Relaxed structures from a DFT study of Ti substituting for Al at the coincidence interface of NiAl(110) with two sheets of graphene

They can include metastable forms and reference structures, such as a clean host or a free molecule. Learned potentials proposed many of the starting structures, and made any amorphous part.

A periodic cell (Al53C80Ni54Ti), relaxed in r2SCAN+rVV10 with the first 58 atoms held:
188
Lattice="8.5725 0 0 0 12.1234 0 -4.1205 0 20.717" pbc="T T T"
C -2.242 1.199 15.523
C -0.816 1.199 15.523
C 2.044 1.199 15.521
C 3.47 1.199 15.521
C -2.959 2.412 15.52
C -0.099 2.412 15.523
C 1.327 2.412 15.523
C 4.187 2.412 15.52
C -2.242 3.624 15.518
C -0.817 3.624 15.521
C 2.045 3.624 15.52
C 3.47 3.624 15.517
C -2.959 4.836 15.518
C -0.098 4.836 15.52
C 1.327 4.836 15.518
C 4.188 4.836 15.517
C -2.242 6.049 15.521
C -0.816 6.049 15.519
C 2.044 6.049 15.517
C 3.47 6.049 15.518
C -2.959 7.262 15.518
C -0.098 7.261 15.52
C 1.327 7.261 15.518
C 4.188 7.262 15.517
C -2.242 8.473 15.518
C -0.817 8.473 15.521
C 2.045 8.473 15.52
C 3.47 8.473 15.517
C -2.959 9.685 15.52
C -0.099 9.686 15.523
C 1.327 9.686 15.523
C 4.187 9.686 15.52
C -2.242 10.898 15.523
C -0.816 10.898 15.523
C 2.044 10.899 15.521
C 3.47 10.899 15.521
C -2.96 12.11 15.522
C -0.098 12.11 15.523
C 1.327 12.11 15.521
C 4.188 12.11 15.52
Al -2.02 2.006 19.077
Al 0.838 2.009 19.075
Al 3.696 2.007 19.075
Al -2.019 6.049 19.073
Al 0.839 6.049 19.079
Al 3.695 6.049 19.073
Al -2.02 10.091 19.077
Al 0.838 10.088 19.075
Al 3.696 10.09 19.075
Ni -3.449 4.03 19.255
Ni -0.593 4.028 19.253
Ni 2.267 4.027 19.254
Ni -3.449 8.068 19.255
Ni -0.593 8.07 19.253
Ni 2.267 8.07 19.254
Ni -3.45 12.11 19.255
Ni -0.588 12.11 19.254
Ni 2.263 12.11 19.255
Al 2.101 4.027 0.45
Al 4.957 4.028 0.449
Al 2.101 8.069 0.45
Al 4.957 8.069 0.449
Al 2.101 12.109 0.449
Ni 0.672 2.008 0.474
Ni 3.53 2.007 0.473
Ni 6.386 2.009 0.474
Al 7.816 4.027 0.451
Ni 0.672 6.047 0.473
Ni 3.528 6.048 0.473
Ni 6.387 6.046 0.473
Al 7.815 8.067 0.452
Ni 0.67 10.089 0.476
Ni 3.53 10.089 0.477
Ni 6.388 10.089 0.476
Al 4.957 12.109 0.451
Al 7.815 12.111 0.452
Al 2.1 2.006 2.482
Al 4.959 2.007 2.483
Al 7.815 2.005 2.484
Ni 0.673 4.027 2.466
Ni 3.529 4.027 2.465
Ni 6.386 4.027 2.466
Al 2.1 6.047 2.482
Al 4.958 6.047 2.482
Al 7.816 6.049 2.484
Ni 0.675 8.067 2.463
Ni 3.529 8.066 2.468
Ni 6.384 8.067 2.463
Al 2.102 10.089 2.483
Al 4.957 10.088 2.484
Al 7.815 10.089 2.496
Ni 0.675 12.11 2.463
Ni 3.529 12.111 2.469
Ni 6.384 12.11 2.464
Ni 0.674 2.015 4.508
Ni 3.529 2.006 4.51
Ni 6.384 2.014 4.509
Al -0.757 4.027 4.494
Al 2.102 4.027 4.495
Al 4.957 4.026 4.495
Ni 0.675 6.039 4.508
Ni 3.529 6.048 4.51
Ni 6.384 6.039 4.508
Al -0.757 8.065 4.499
Al 2.099 8.069 4.501
Al 4.96 8.069 4.501
Ni 0.675 10.088 4.527
Ni 3.529 10.088 4.508
Ni 6.383 10.089 4.527
Al -0.757 12.112 4.5
Al 2.098 12.107 4.501
Al 4.96 12.108 4.502
Al -0.756 2.005 6.529
Al 2.105 2.015 6.527
Al 4.953 2.015 6.528
Ni 0.669 4.026 6.509
Ni 3.53 4.026 6.505
Ni 6.389 4.026 6.509
Al -0.757 6.047 6.527
Al 2.106 6.037 6.529
Al 4.953 6.038 6.527
Ni 0.682 8.06 6.518
Ni 3.529 8.057 6.512
Ni 6.376 8.061 6.518
Al 2.118 10.088 6.545
Al 4.941 10.088 6.545
Ni 0.683 12.115 6.518
Ni 3.529 12.118 6.512
Ni 6.377 12.115 6.518
Ti -0.756 10.088 6.604
Ni 0.68 2.018 8.443
Ni 3.527 2.008 8.446
Ni 6.381 2.02 8.442
Ni 0.674 6.033 8.443
Ni 3.533 6.043 8.447
Ni 6.381 6.033 8.441
Ni 0.684 10.087 8.496
Ni 3.528 10.088 8.474
Ni 6.376 10.086 8.495
Al -0.758 0.02 8.637
Al -0.757 4.024 8.63
Al 2.109 4.028 8.624
Al 4.95 4.024 8.628
Al -0.757 8.033 8.64
Al 2.103 8.056 8.629
Al 4.956 8.059 8.633
Al 2.103 12.116 8.634
Al 4.957 12.117 8.631
C -0.829 1.202 12.183
C 0.595 1.202 12.18
C 3.457 1.202 12.18
C 4.881 1.202 12.182
C -1.549 2.414 12.18
C 1.314 2.414 12.179
C 2.738 2.414 12.178
C 5.6 2.414 12.18
C -0.83 3.627 12.177
C 0.595 3.627 12.177
C 3.457 3.627 12.176
C 4.881 3.627 12.175
C -1.548 4.84 12.178
C 1.313 4.839 12.175
C 2.738 4.839 12.174
C 5.6 4.84 12.178
C -0.829 6.051 12.181
C 0.594 6.051 12.176
C 3.457 6.051 12.176
C 4.881 6.051 12.18
C -1.548 7.263 12.181
C 1.313 7.263 12.178
C 2.738 7.264 12.178
C 5.6 7.263 12.182
C -0.83 8.476 12.179
C 0.595 8.476 12.179
C 3.457 8.476 12.182
C 4.881 8.476 12.181
C -1.549 9.689 12.182
C 1.314 9.688 12.181
C 2.738 9.689 12.183
C 5.6 9.689 12.185
C -0.829 10.9 12.183
C 0.595 10.9 12.18
C 3.457 10.9 12.183
C 4.881 10.9 12.186
C -1.548 12.113 12.184
C 1.313 12.113 12.18
C 2.738 12.113 12.18
C 5.599 12.113 12.185

A periodic cell (Al53C80Ni54Ti), relaxed in r2SCAN+rVV10 with the first 58 atoms held:
188
Lattice="8.5725 0 0 0 12.1234 0 -4.1205 0 20.717" pbc="T T T"
C -2.242 1.199 15.523
C -0.816 1.199 15.523
C 2.044 1.199 15.521
C 3.47 1.199 15.521
C -2.959 2.412 15.52
C -0.099 2.412 15.523
C 1.327 2.412 15.523
C 4.187 2.412 15.52
C -2.242 3.624 15.518
C -0.817 3.624 15.521
C 2.045 3.624 15.52
C 3.47 3.624 15.517
C -2.959 4.836 15.518
C -0.098 4.836 15.52
C 1.327 4.836 15.518
C 4.188 4.836 15.517
C -2.242 6.049 15.521
C -0.816 6.049 15.519
C 2.044 6.049 15.517
C 3.47 6.049 15.518
C -2.959 7.262 15.518
C -0.098 7.261 15.52
C 1.327 7.261 15.518
C 4.188 7.262 15.517
C -2.242 8.473 15.518
C -0.817 8.473 15.521
C 2.045 8.473 15.52
C 3.47 8.473 15.517
C -2.959 9.685 15.52
C -0.099 9.686 15.523
C 1.327 9.686 15.523
C 4.187 9.686 15.52
C -2.242 10.898 15.523
C -0.816 10.898 15.523
C 2.044 10.899 15.521
C 3.47 10.899 15.521
C -2.96 12.11 15.522
C -0.098 12.11 15.523
C 1.327 12.11 15.521
C 4.188 12.11 15.52
Al -2.02 2.006 19.077
Al 0.838 2.009 19.075
Al 3.696 2.007 19.075
Al -2.019 6.049 19.073
Al 0.839 6.049 19.079
Al 3.695 6.049 19.073
Al -2.02 10.091 19.077
Al 0.838 10.088 19.075
Al 3.696 10.09 19.075
Ni -3.449 4.03 19.255
Ni -0.593 4.028 19.253
Ni 2.267 4.027 19.254
Ni -3.449 8.068 19.255
Ni -0.593 8.07 19.253
Ni 2.267 8.07 19.254
Ni -3.45 12.11 19.255
Ni -0.588 12.11 19.254
Ni 2.263 12.11 19.255
Al 4.958 4.028 0.449
Al 7.815 4.028 0.45
Al 4.958 8.068 0.449
Al 7.815 8.068 0.45
Al 2.101 12.11 0.45
Al 7.815 12.11 0.45
Ni 0.671 2.005 0.473
Ni 3.53 2.005 0.474
Ni 6.386 2.007 0.473
Al 2.101 4.026 0.452
Ni 0.674 6.048 0.476
Ni 3.527 6.048 0.476
Ni 6.388 6.048 0.476
Al 2.101 8.07 0.452
Ni 0.671 10.091 0.474
Ni 3.53 10.091 0.474
Ni 6.387 10.088 0.473
Al 4.958 12.109 0.451
Al 2.101 2.008 2.484
Al 4.957 2.006 2.482
Al 7.816 2.006 2.482
Ni 0.669 4.026 2.463
Ni 3.532 4.026 2.463
Ni 6.387 4.025 2.468
Al 2.1 6.048 2.495
Al 4.959 6.048 2.483
Al 7.814 6.047 2.483
Ni 0.669 8.069 2.463
Ni 3.532 8.069 2.463
Ni 6.387 8.07 2.468
Al 2.1 10.087 2.484
Al 4.958 10.089 2.482
Al 7.816 10.089 2.482
Ni 0.671 12.109 2.466
Ni 3.53 12.109 2.466
Ni 6.387 12.109 2.466
Ni 0.669 1.998 4.508
Ni 3.532 1.998 4.508
Ni 6.387 2.006 4.51
Al -0.755 4.028 4.501
Al 2.101 4.024 4.499
Al 4.956 4.028 4.501
Ni 0.668 6.047 4.526
Ni 3.533 6.047 4.526
Ni 6.387 6.047 4.508
Al -0.755 8.067 4.501
Al 2.1 8.071 4.499
Al 4.956 8.066 4.501
Ni 0.669 10.097 4.508
Ni 3.532 10.097 4.508
Ni 6.386 10.088 4.51
Al -0.758 12.109 4.495
Al 2.1 12.109 4.494
Al 4.959 12.109 4.495
Al -0.761 1.997 6.527
Al 2.1 2.006 6.527
Al 4.963 1.997 6.528
Ni 0.661 4.019 6.517
Ni 3.54 4.02 6.517
Ni 6.387 4.016 6.512
Al -0.774 6.047 6.544
Al 4.975 6.047 6.545
Ni 0.661 8.074 6.517
Ni 3.54 8.074 6.517
Ni 6.387 8.078 6.512
Al -0.761 10.097 6.528
Al 2.101 10.088 6.528
Al 4.963 10.097 6.527
Ni 0.675 12.109 6.509
Ni 3.527 12.109 6.509
Ni 6.387 12.108 6.504
Ti 2.1 6.047 6.603
Ni 0.667 1.991 8.442
Ni 3.534 1.991 8.442
Ni 6.387 2.004 8.445
Ni 0.668 10.101 8.442
Ni 3.534 10.102 8.442
Ni 6.386 10.089 8.445
Ni 0.659 6.047 8.496
Ni 3.541 6.046 8.496
Ni 6.387 6.046 8.471
Al -0.759 4.017 8.632
Al 2.101 3.992 8.636
Al 4.96 4.017 8.633
Al -0.759 8.077 8.632
Al 2.101 8.101 8.636
Al 4.96 8.076 8.632
Al -0.766 12.108 8.625
Al 2.101 12.108 8.631
Al 4.968 12.108 8.626
C -0.821 1.21 12.179
C 0.604 1.21 12.177
C 3.466 1.21 12.178
C 4.89 1.21 12.179
C -1.54 2.422 12.18
C 1.323 2.422 12.18
C 2.746 2.422 12.18
C 5.609 2.422 12.18
C -0.821 3.634 12.18
C 0.604 3.634 12.179
C 3.465 3.634 12.18
C 4.89 3.634 12.18
C -1.539 4.847 12.183
C 1.322 4.847 12.176
C 2.747 4.847 12.176
C 5.609 4.847 12.184
C -0.821 6.059 12.184
C 0.603 6.059 12.176
C 3.466 6.059 12.176
C 4.89 6.059 12.184
C -1.539 7.271 12.183
C 1.322 7.271 12.176
C 2.747 7.271 12.176
C 5.609 7.271 12.184
C -0.821 8.484 12.18
C 0.604 8.484 12.179
C 3.465 8.484 12.18
C 4.89 8.484 12.18
C -1.54 9.697 12.18
C 1.323 9.696 12.18
C 2.746 9.696 12.18
C 5.609 9.696 12.181
C -0.821 10.908 12.179
C 0.604 10.908 12.177
C 3.466 10.908 12.178
C 4.89 10.908 12.179
C -1.539 12.121 12.178
C 1.322 12.121 12.176
C 2.747 12.121 12.175
C 5.608 12.121 12.178

A periodic cell (Al53C80Ni54Ti), relaxed in r2SCAN+rVV10 with the first 58 atoms held:
188
Lattice="8.5725 0 0 0 12.1234 0 -4.1205 0 20.717" pbc="T T T"
C -2.242 1.199 15.523
C -0.816 1.199 15.523
C 2.044 1.199 15.521
C 3.47 1.199 15.521
C -2.959 2.412 15.52
C -0.099 2.412 15.523
C 1.327 2.412 15.523
C 4.187 2.412 15.52
C -2.242 3.624 15.518
C -0.817 3.624 15.521
C 2.045 3.624 15.52
C 3.47 3.624 15.517
C -2.959 4.836 15.518
C -0.098 4.836 15.52
C 1.327 4.836 15.518
C 4.188 4.836 15.517
C -2.242 6.049 15.521
C -0.816 6.049 15.519
C 2.044 6.049 15.517
C 3.47 6.049 15.518
C -2.959 7.262 15.518
C -0.098 7.261 15.52
C 1.327 7.261 15.518
C 4.188 7.262 15.517
C -2.242 8.473 15.518
C -0.817 8.473 15.521
C 2.045 8.473 15.52
C 3.47 8.473 15.517
C -2.959 9.685 15.52
C -0.099 9.686 15.523
C 1.327 9.686 15.523
C 4.187 9.686 15.52
C -2.242 10.898 15.523
C -0.816 10.898 15.523
C 2.044 10.899 15.521
C 3.47 10.899 15.521
C -2.96 12.11 15.522
C -0.098 12.11 15.523
C 1.327 12.11 15.521
C 4.188 12.11 15.52
Al -2.02 2.006 19.077
Al 0.838 2.009 19.075
Al 3.696 2.007 19.075
Al -2.019 6.049 19.073
Al 0.839 6.049 19.079
Al 3.695 6.049 19.073
Al -2.02 10.091 19.077
Al 0.838 10.088 19.075
Al 3.696 10.09 19.075
Ni -3.449 4.03 19.255
Ni -0.593 4.028 19.253
Ni 2.267 4.027 19.254
Ni -3.449 8.068 19.255
Ni -0.593 8.07 19.253
Ni 2.267 8.07 19.254
Ni -3.45 12.11 19.255
Ni -0.588 12.11 19.254
Ni 2.263 12.11 19.255
Al 2.1 12.112 0.45
Ni 0.671 2.01 0.474
Ni 3.53 2.008 0.475
Ni 6.386 2.008 0.475
Al 2.101 4.028 0.456
Al 4.958 4.028 0.452
Al 7.815 4.028 0.456
Ni 0.672 6.046 0.474
Ni 3.529 6.049 0.475
Ni 6.387 6.049 0.475
Al 2.1 8.068 0.45
Al 4.958 8.069 0.45
Al 7.816 8.068 0.451
Ni 0.672 10.09 0.476
Ni 3.528 10.09 0.475
Ni 6.388 10.089 0.475
Al 4.958 12.11 0.452
Al 7.815 12.112 0.45
Al 2.103 2.01 2.486
Al 4.958 2.005 2.486
Al 7.813 2.01 2.486
Ni 0.672 4.028 2.479
Ni 3.535 4.028 2.476
Ni 6.381 4.028 2.476
Al 2.103 6.046 2.486
Al 7.814 6.046 2.486
Al 4.958 6.051 2.485
Ni 0.672 8.064 2.463
Ni 3.528 8.075 2.465
Ni 6.388 8.075 2.465
Al 2.096 10.09 2.484
Al 4.958 10.09 2.485
Al 7.82 10.089 2.484
Ni 0.672 12.116 2.463
Ni 3.528 12.105 2.466
Ni 6.388 12.105 2.466
Ni 0.672 2.01 4.512
Ni 3.537 2.005 4.513
Ni 6.379 2.005 4.513
Al -0.766 4.028 4.511
Al 2.11 4.028 4.512
Al 4.958 4.028 4.523
Ni 0.672 6.046 4.512
Ni 3.537 6.05 4.513
Ni 6.379 6.051 4.512
Al -0.754 8.067 4.494
Al 2.098 8.066 4.494
Al 4.958 8.073 4.497
Ni 0.672 10.089 4.52
Ni 3.519 10.09 4.509
Ni 6.397 10.089 4.51
Al -0.754 12.113 4.494
Al 2.098 12.113 4.494
Al 4.958 12.106 4.497
Al -0.759 2.014 6.521
Al 2.103 2.015 6.521
Al 4.958 1.999 6.547
Ni 0.671 4.028 6.515
Al -0.759 6.041 6.52
Al 2.103 6.041 6.522
Al 4.958 6.056 6.546
Ni 0.671 8.06 6.517
Ni 3.52 8.073 6.498
Ni 6.396 8.073 6.499
Al -0.754 10.09 6.53
Al 2.098 10.089 6.529
Al 4.958 10.09 6.517
Ni 0.673 12.119 6.518
Ni 3.519 12.106 6.499
Ni 6.396 12.106 6.498
Ni 3.566 4.028 6.586
Ni 6.351 4.027 6.586
Ni 0.673 1.984 8.44
Ni 3.502 2.005 8.446
Ni 6.414 2.008 8.447
Ni 3.506 6.049 8.448
Ni 6.413 6.05 8.444
Ni 0.668 6.071 8.44
Ni 0.674 10.09 8.443
Ni 3.545 10.09 8.436
Ni 6.369 10.088 8.435
Al 4.959 0.005 8.619
Al -0.737 4.027 8.634
Al 2.08 4.029 8.63
Al -0.762 8.089 8.631
Al 2.105 8.086 8.627
Al 4.958 8.052 8.621
Al -0.763 12.09 8.629
Al 2.105 12.091 8.633
Ti 4.958 4.026 8.753
C 5.601 2.463 12.142
C 3.454 3.678 12.138
C 4.881 3.678 12.116
C 5.601 4.893 12.13
C -1.548 0.041 12.183
C 1.313 0.041 12.183
C 2.738 0.041 12.181
C 5.599 0.041 12.183
C -0.83 1.253 12.177
C 0.595 1.253 12.176
C 3.457 1.254 12.171
C 4.881 1.253 12.167
C -1.548 2.465 12.159
C 1.314 2.465 12.168
C 2.737 2.465 12.16
C -0.829 3.678 12.156
C 0.595 3.678 12.162
C -1.547 4.891 12.151
C 1.313 4.891 12.163
C 2.737 4.891 12.156
C -0.829 6.103 12.17
C 0.594 6.103 12.17
C 3.456 6.103 12.164
C 4.88 6.104 12.157
C -1.548 7.315 12.176
C 1.313 7.315 12.179
C 2.738 7.315 12.178
C 5.599 7.316 12.175
C -0.83 8.528 12.185
C 0.595 8.528 12.187
C 3.456 8.528 12.187
C 4.881 8.528 12.185
C -1.549 9.74 12.19
C 1.314 9.74 12.191
C 2.738 9.74 12.191
C 5.6 9.74 12.192
C -0.83 10.952 12.19
C 0.595 10.951 12.189
C 3.457 10.951 12.189
C 4.881 10.951 12.191

A periodic cell (Al53C80Ni54Ti), relaxed in r2SCAN+rVV10 with the first 58 atoms held:
188
Lattice="8.5725 0 0 0 12.1234 0 -4.1205 0 20.717" pbc="T T T"
C -2.242 1.199 15.523
C -0.816 1.199 15.523
C 2.044 1.199 15.521
C 3.47 1.199 15.521
C -2.959 2.412 15.52
C -0.099 2.412 15.523
C 1.327 2.412 15.523
C 4.187 2.412 15.52
C -2.242 3.624 15.518
C -0.817 3.624 15.521
C 2.045 3.624 15.52
C 3.47 3.624 15.517
C -2.959 4.836 15.518
C -0.098 4.836 15.52
C 1.327 4.836 15.518
C 4.188 4.836 15.517
C -2.242 6.049 15.521
C -0.816 6.049 15.519
C 2.044 6.049 15.517
C 3.47 6.049 15.518
C -2.959 7.262 15.518
C -0.098 7.261 15.52
C 1.327 7.261 15.518
C 4.188 7.262 15.517
C -2.242 8.473 15.518
C -0.817 8.473 15.521
C 2.045 8.473 15.52
C 3.47 8.473 15.517
C -2.959 9.685 15.52
C -0.099 9.686 15.523
C 1.327 9.686 15.523
C 4.187 9.686 15.52
C -2.242 10.898 15.523
C -0.816 10.898 15.523
C 2.044 10.899 15.521
C 3.47 10.899 15.521
C -2.96 12.11 15.522
C -0.098 12.11 15.523
C 1.327 12.11 15.521
C 4.188 12.11 15.52
Al -2.02 2.006 19.077
Al 0.838 2.009 19.075
Al 3.696 2.007 19.075
Al -2.019 6.049 19.073
Al 0.839 6.049 19.079
Al 3.695 6.049 19.073
Al -2.02 10.091 19.077
Al 0.838 10.088 19.075
Al 3.696 10.09 19.075
Ni -3.449 4.03 19.255
Ni -0.593 4.028 19.253
Ni 2.267 4.027 19.254
Ni -3.449 8.068 19.255
Ni -0.593 8.07 19.253
Ni 2.267 8.07 19.254
Ni -3.45 12.11 19.255
Ni -0.588 12.11 19.254
Ni 2.263 12.11 19.255
Al 2.101 4.028 0.45
Al 4.957 4.028 0.449
Al 2.101 8.069 0.45
Al 4.957 8.068 0.449
Al 2.101 12.11 0.449
Ni 0.672 2.006 0.474
Ni 3.529 2.008 0.473
Ni 6.386 2.006 0.473
Al 7.815 4.026 0.452
Ni 0.67 6.048 0.476
Ni 3.529 6.048 0.476
Ni 6.389 6.048 0.476
Al 7.816 8.07 0.452
Ni 0.672 10.091 0.474
Ni 3.53 10.089 0.473
Ni 6.386 10.091 0.474
Al 4.958 12.11 0.451
Al 7.815 12.11 0.451
Al 2.1 2.007 2.482
Al 4.958 2.007 2.482
Al 7.816 2.009 2.484
Ni 0.675 4.027 2.463
Ni 3.529 4.026 2.468
Ni 6.384 4.027 2.463
Al 2.102 6.048 2.483
Al 4.957 6.048 2.483
Al 7.816 6.048 2.496
Ni 0.675 8.069 2.463
Ni 3.53 8.07 2.468
Ni 6.384 8.07 2.463
Al 2.1 10.089 2.482
Al 4.959 10.09 2.482
Al 7.815 10.088 2.484
Ni 0.673 12.11 2.466
Ni 3.529 12.11 2.466
Ni 6.386 12.11 2.466
Ni 0.674 1.998 4.508
Ni 3.53 2.007 4.51
Ni 6.384 1.998 4.508
Al -0.757 4.024 4.499
Al 2.099 4.029 4.501
Al 4.96 4.029 4.501
Ni 0.675 6.048 4.526
Ni 3.529 6.048 4.508
Ni 6.384 6.048 4.526
Al -0.757 8.072 4.499
Al 2.099 8.067 4.501
Al 4.96 8.067 4.501
Ni 0.674 10.098 4.508
Ni 3.529 10.089 4.51
Ni 6.384 10.098 4.508
Al -0.757 12.11 4.494
Al 2.101 12.11 4.495
Al 4.957 12.109 4.495
Al -0.757 2.007 6.527
Al 2.105 1.997 6.528
Al 4.954 1.998 6.527
Ni 0.682 4.021 6.518
Ni 3.529 4.017 6.512
Ni 6.376 4.021 6.517
Al 2.118 6.048 6.544
Al 4.941 6.048 6.544
Ni 0.682 8.075 6.517
Ni 3.53 8.078 6.512
Ni 6.376 8.075 6.518
Al -0.757 10.088 6.527
Al 2.105 10.098 6.527
Al 4.954 10.098 6.528
Ni 0.669 12.109 6.509
Ni 3.529 12.109 6.505
Ni 6.39 12.109 6.509
Ti -0.757 6.048 6.604
Ni 0.676 1.992 8.442
Ni 3.53 2.005 8.445
Ni 6.382 1.992 8.443
Ni 0.677 10.103 8.443
Ni 3.529 10.091 8.445
Ni 6.382 10.103 8.442
Ni 0.684 6.047 8.496
Ni 3.529 6.048 8.471
Ni 6.375 6.048 8.495
Al -0.757 3.993 8.636
Al 2.103 4.018 8.633
Al 4.956 4.018 8.632
Al -0.757 8.102 8.636
Al 2.103 8.077 8.632
Al 4.956 8.078 8.633
Al -0.757 12.109 8.632
Al 2.11 12.11 8.626
Al 4.949 12.109 8.626
C -2.2 1.185 12.183
C 0.662 1.185 12.183
C 2.086 1.185 12.184
C 4.948 1.185 12.184
C -1.481 2.397 12.184
C -0.057 2.397 12.185
C 2.805 2.396 12.185
C 4.229 2.396 12.185
C -2.2 3.609 12.184
C 0.662 3.609 12.184
C 2.086 3.609 12.185
C 4.948 3.609 12.184
C -1.482 4.821 12.18
C -0.057 4.821 12.181
C 2.805 4.822 12.187
C 4.229 4.822 12.187
C -2.201 6.034 12.18
C 0.662 6.034 12.18
C 2.086 6.034 12.188
C 4.948 6.034 12.187
C -1.482 7.246 12.18
C -0.057 7.246 12.181
C 2.805 7.245 12.187
C 4.229 7.245 12.187
C -2.2 8.459 12.184
C 0.662 8.459 12.184
C 2.086 8.458 12.184
C 4.948 8.458 12.184
C -1.481 9.671 12.184
C -0.057 9.671 12.185
C 2.805 9.671 12.185
C 4.229 9.671 12.185
C -2.2 10.883 12.183
C 0.662 10.883 12.183
C 2.086 10.883 12.184
C 4.948 10.883 12.184
C -1.482 12.095 12.181
C -0.057 12.095 12.181
C 2.805 12.095 12.183
C 4.229 12.095 12.183

A slab (Al53C80Ni54Ti), relaxed in r2SCAN+rVV10 with the first 58 atoms held:
188
Lattice="8.5725 0 0 0 12.1234 0 0 0 30.2" pbc="T T F"
C 2.044 1.199 9.864
C 3.47 1.199 9.864
C 6.331 1.199 9.865
C 7.757 1.199 9.866
C 1.327 2.412 9.865
C 4.187 2.412 9.863
C 5.614 2.412 9.862
C 8.474 2.412 9.865
C 2.045 3.624 9.863
C 3.47 3.624 9.86
C 6.331 3.624 9.861
C 7.756 3.624 9.864
C 1.327 4.836 9.861
C 4.188 4.836 9.86
C 5.614 4.836 9.861
C 8.475 4.836 9.862
C 2.044 6.049 9.86
C 3.47 6.049 9.861
C 6.331 6.049 9.863
C 7.757 6.049 9.862
C 1.327 7.261 9.861
C 4.188 7.262 9.86
C 5.614 7.262 9.861
C 8.475 7.261 9.862
C 2.045 8.473 9.863
C 3.47 8.473 9.86
C 6.331 8.473 9.861
C 7.756 8.473 9.864
C 1.327 9.686 9.865
C 4.187 9.686 9.863
C 5.614 9.685 9.862
C 8.474 9.686 9.865
C 2.044 10.899 9.864
C 3.47 10.899 9.864
C 6.331 10.898 9.865
C 7.757 10.898 9.866
C 1.327 12.11 9.864
C 4.188 12.11 9.863
C 5.613 12.11 9.865
C 8.475 12.11 9.866
Al 0.838 2.009 13.417
Al 3.696 2.007 13.418
Al 6.553 2.006 13.42
Al 0.839 6.049 13.422
Al 3.695 6.049 13.416
Al 6.554 6.049 13.416
Al 0.838 10.088 13.417
Al 3.696 10.09 13.418
Al 6.553 10.091 13.42
Ni 2.267 4.027 13.597
Ni 5.124 4.03 13.598
Ni 7.98 4.028 13.596
Ni 2.267 8.07 13.597
Ni 5.124 8.068 13.598
Ni 7.98 8.07 13.596
Ni 2.263 12.11 13.598
Ni 5.123 12.11 13.597
Ni 7.985 12.11 13.596
C 0.617 1.204 6.493
C 3.478 1.204 6.493
C 4.903 1.204 6.493
C 7.765 1.204 6.494
C 1.335 2.416 6.493
C 2.76 2.416 6.492
C 5.621 2.416 6.493
C 7.046 2.416 6.493
C 0.617 3.628 6.492
C 3.478 3.628 6.492
C 4.903 3.628 6.491
C 7.765 3.628 6.492
C 1.335 4.841 6.491
C 2.76 4.84 6.491
C 5.621 4.841 6.491
C 7.046 4.84 6.491
C 0.617 6.053 6.491
C 3.478 6.053 6.491
C 4.903 6.053 6.491
C 7.765 6.053 6.491
C 1.335 7.265 6.491
C 2.76 7.265 6.491
C 5.621 7.265 6.491
C 7.046 7.265 6.491
C 0.617 8.477 6.492
C 3.478 8.478 6.492
C 4.903 8.477 6.492
C 7.765 8.478 6.492
C 1.335 9.69 6.493
C 2.76 9.69 6.492
C 5.621 9.69 6.493
C 7.046 9.69 6.493
C 0.617 10.902 6.494
C 3.478 10.902 6.493
C 4.903 10.902 6.493
C 7.765 10.902 6.494
C 1.335 12.115 6.494
C 2.76 12.114 6.494
C 5.621 12.115 6.494
C 7.046 12.114 6.494
Ni 2.266 2.01 15.533
Ni 5.123 2.007 15.532
Ni 7.982 2.009 15.533
Al 0.837 4.029 15.51
Al 3.695 4.028 15.51
Al 6.552 4.028 15.51
Ni 2.267 6.047 15.533
Ni 5.124 6.049 15.532
Ni 7.98 6.047 15.533
Al 0.837 8.067 15.512
Al 3.695 8.069 15.51
Al 6.552 8.069 15.51
Ni 2.264 10.09 15.536
Ni 5.124 10.09 15.536
Ni 7.984 10.09 15.537
Al 0.837 12.113 15.513
Al 3.695 12.11 15.51
Al 6.553 12.111 15.509
Al 0.838 2.006 17.544
Al 3.694 2.008 17.542
Al 6.553 2.008 17.541
Ni 2.268 4.028 17.524
Ni 5.124 4.028 17.523
Ni 7.98 4.029 17.524
Al 3.695 6.049 17.542
Al 6.553 6.048 17.542
Al 0.837 6.051 17.544
Ni 2.269 8.069 17.522
Ni 5.124 8.068 17.527
Ni 7.979 8.069 17.522
Al 3.696 10.09 17.544
Al 6.551 10.09 17.543
Ni 2.269 12.111 17.522
Ni 5.124 12.112 17.527
Ni 7.978 12.111 17.522
Al 0.838 10.09 17.556
Ni 2.269 2.016 19.566
Ni 5.124 2.007 19.567
Ni 7.979 2.016 19.566
Al 0.837 4.028 19.551
Al 3.696 4.028 19.552
Al 6.552 4.029 19.552
Ni 2.269 6.041 19.565
Ni 5.124 6.049 19.568
Ni 7.979 6.041 19.566
Al 0.837 8.066 19.558
Al 3.693 8.071 19.559
Al 6.554 8.071 19.56
Ni 2.27 10.09 19.585
Ni 5.124 10.09 19.567
Ni 7.978 10.09 19.585
Al 0.838 12.114 19.558
Al 3.693 12.11 19.56
Al 6.554 12.109 19.56
Al 0.837 2.007 21.584
Al 3.7 2.017 21.584
Al 6.548 2.018 21.582
Ni 2.264 4.029 21.569
Ni 5.124 4.029 21.564
Ni 7.984 4.029 21.569
Al 0.838 6.05 21.583
Al 3.7 6.04 21.583
Al 6.548 6.04 21.584
Ni 2.277 8.063 21.578
Ni 5.124 8.059 21.573
Ni 7.971 8.063 21.579
Al 3.713 10.09 21.602
Al 6.535 10.09 21.602
Ni 2.277 12.117 21.579
Ni 5.124 12.121 21.573
Ni 7.971 12.118 21.578
Ti 0.838 10.09 21.66
Ni 2.271 2.021 23.495
Ni 5.125 2.012 23.498
Ni 7.975 2.021 23.495
Ni 2.273 6.036 23.495
Ni 5.122 6.046 23.498
Ni 7.976 6.036 23.495
Ni 2.277 10.092 23.548
Ni 5.124 10.09 23.528
Ni 7.97 10.089 23.548
Al 0.837 0.022 23.705
Al 0.837 4.029 23.695
Al 3.703 4.028 23.692
Al 6.545 4.029 23.692
Al 0.838 8.036 23.705
Al 3.697 8.061 23.699
Al 6.55 8.06 23.699
Al 3.697 12.12 23.699
Al 6.551 12.119 23.699
